Nb4TaCN4 [P-6m2] by PET-OMat-S (machine-learned potential) -> lowest ω_opt(Γ) (< 0 if imaginary) 90.84 1/cm
tetragonal LaFeCoP2 [I-4m2] by MACE-MPA-0 (machine-learned potential) -> lowest ω_opt(Γ) (< 0 if imaginary) 80.03 1/cm
tetragonal Ca3AlN3 [P4/mmm], +2% strain along [001], no Poisson relaxation by r2SCAN -> lowest ω_opt(Γ) (< 0 if imaginary) 119.5 1/cm
orthorhombic CaAlGaSe4 [Ama2] by r2SCAN -> lowest ω_opt(Γ) (< 0 if imaginary) 41.01 1/cm, mean clamped-ion dielectric constant 5.712, directionally averaged long-wavelength refractive index 2.390
tetragonal SrMnCoP2 [I-4m2] by HSE06 -> lowest ω_opt(Γ) (< 0 if imaginary) 121.3 1/cm
In3AlP3Sb [R3m] by r2SCAN -> lowest ω_opt(Γ) (< 0 if imaginary) 59.32 1/cm
monoclinic TiSn3Se8 [P2/m] by r2SCAN+D3(BJ) -> lowest ω_opt(Γ) (< 0 if imaginary) -87.92 1/cm
trigonal GaB2P3 [P3m1], ε_biax = -1.6% in the (0001) plane by PBEsol -> lowest ω_opt(Γ) (< 0 if imaginary) 102.5 1/cm
orthorhombic CH3Cl [Cmc2_1] by PBEsol+D3(BJ) -> lowest ω_opt(Γ) (< 0 if imaginary) 83.31 1/cm
tetragonal Al2AsSb [P-4m2], ε_biax = -1.2% in the (001) plane by r2SCAN -> lowest ω_opt(Γ) (< 0 if imaginary) 84.60 1/cm, Tr(κL)/3 at 300 K 54.57 W/m·K, κph(300 K) perpendicular to the c axis 56.49 W/m·K, c-axis lattice thermal conductivity at 300 K 50.72 W/m·K, isotopically pure lattice thermal conductivity κ_pure at 300 K, averaged over x, y and z 55.93 W/m·K
cubic TiMnCoSn [F-43m] by PET-OMat-S (machine-learned potential) -> lowest ω_opt(Γ) (< 0 if imaginary) 218.4 1/cm
rhombohedral Cd4SSeTe2 [R3m] by PBEsol -> lowest ω_opt(Γ) (< 0 if imaginary) 23.52 1/cm
D022 VPd3 [I4/mmm], ε_biax = +1% in the (001) plane by MEAM (force field) -> lowest ω_opt(Γ) (< 0 if imaginary) 162.4 1/cm
rhombohedral CoPtF6 [R-3], ε_biax = +1.6% in the (10-10) plane by HSE06 -> lowest ω_opt(Γ) (< 0 if imaginary) 115.8 1/cm
rhombohedral Cd2Zn3S3Se2 [R3m] by r2SCAN -> lowest ω_opt(Γ) (< 0 if imaginary) 28.97 1/cm
double perovskite Sr2AlTaO6 [Fm-3m], +2.4% uniaxial strain along [001] by PET-OMat-S (machine-learned potential) -> lowest ω_opt(Γ) (< 0 if imaginary) -49.87 1/cm
rhombohedral In4AlN5 [R3m] by r2SCAN -> lowest ω_opt(Γ) (< 0 if imaginary) 55.43 1/cm
RbIrS2 [R-3m] by PBEsol -> lowest ω_opt(Γ) (< 0 if imaginary) 79.30 1/cm, mean clamped-ion dielectric constant 9.266, directionally averaged long-wavelength refractive index 3.044
orthorhombic AcAg2BS4 [I222] by HSE06 (remark: doubtful) -> lowest ω_opt(Γ) (< 0 if imaginary) 23.79 1/cm
triclinic SiGeN2O [P1] by PET-OMat-S (machine-learned potential) -> lowest ω_opt(Γ) (< 0 if imaginary) 148.2 1/cm
C54 titanium disilicide [Fddd] by HSE06 -> lowest ω_opt(Γ) (< 0 if imaginary) 196.0 1/cm
tetragonal WNi2Au [P4/mmm] by MACE-MPA-0 (machine-learned potential) -> lowest ω_opt(Γ) (< 0 if imaginary) 67.81 1/cm
tetragonal Mn3Co4Pb [I4/mmm] by PET-OMat-S (machine-learned potential) -> lowest ω_opt(Γ) (< 0 if imaginary) 119.6 1/cm
orthorhombic TiNi4Ga [Cmmm] by SevenNet-0 (machine-learned potential) -> lowest ω_opt(Γ) (< 0 if imaginary) -101.2 1/cm